Compound; Symmetry; Case; Theory; Remark; Result
TiNb2Mn3; P4/mmm; -; r²SCAN; -; "a 3.030 angstrom; c-axis lattice parameter 9.059 angstrom; mass density 7.955 g/cm^3; mean nearest-neighbour distance 2.614 angstrom; min. Ti–1NN distance 2.616 angstrom; distance from Ti to its farthest first-shell neighbor 2.616 angstrom"
Mg2ZnBN3; P63/mmc; -; PET-OMat-S (machine-learned potential); without LO-TO splitting; highest Γ-point phonon frequency 1830 cm^-1
NbRu3O8; C2/m, #12; at p = 10 GPa; WC; -; volume per atom 10 Å3/atom
Mg2CuAlS4; I-42m, #121; -; r²SCAN; -; CBM effective mass 0.25 m0